First-principles data

Crystal & Case & Theory & Remark & Closest Cl(ads)–Co(surf) contact [Å] & Closest Si(ads)–Co(surf) contact [Å] & Closest H(ads)–Co(surf) contact [Å] & Maximum Cl-Si bond length within the adsorbate [Å] & Si–H bond length in the adsorbate [Å] \\
\hline
SiHCl2 adsorbed on Co/Si-terminated CoSi(100) precovered with 20.5 Co per nm² & 1.17 nm² cell & rev-vdW-DF2 & an adsorbed state may be short-lived & 2.44 & 2.14 & 1.67 & 2.18 & 1.65 \\